Calculated properties

WC gives As4CdSi2Zn (space group I-4, #82) (remark: doubtful: it includes the strain energy of another functional's geometry) an energy of formation of -0.12 eV per atom.